First-principles data

pristine (0001) facet of hexagonal-phase La2O3, Si atom (in Cl4Si2; bonded to 2 Cl and Si, and to O of the surface; one of 2 alike) of reacted Si2Cl6 (split into Cl4Si2 (on La and O) and 2 × Cl (on La)), coverage 0.83 per nm²
functional: r²SCAN ΔSCF on r²SCAN+rVV10 geometries
remark: not checked against measurements; other products may be lower
ΔBE_initial-state(Si 2p3/2) vs. Si bonded to 3 Cl and Si in Si2Cl6(g): -1.54 eV

Si(100)-(2×1), with one H on each dimer atom, surface Si atom (bonded to 3 Si, and to Sb of the adsorbate; level with the adsorbate-free surface's top heavy atom) beside the adsorbed product of the step Si-H* + Sb(NMe2)3 → Si-Sb(NMe2)2* + HNMe2, coverage 0.85 per nm²
functional: r²SCAN ΔSCF on r²SCAN+rVV10 geometries
remark: its lab check passed, but had no case like this; the product may have lower forms
initial-state Si 2p3/2 chemical shift referenced to the substrate signal: 0.02 eV